beta-Ni$_{2}$P$_{2}$O$_{7}$(11$\bar{1}$) surface, outermost layer a half-occupied layer of O, subsurface a half-occupied layer of O and P | r2SCAN+U | shift of the outer O atoms toward the vacuum, relative to the slab midplane -0.27 Å
δ-Cr(110) surface, outermost layer a half-occupied layer of Cr, subsurface Cr | r2SCAN | shift of the outer Cr atoms toward the vacuum, relative to the slab midplane -0.28 Å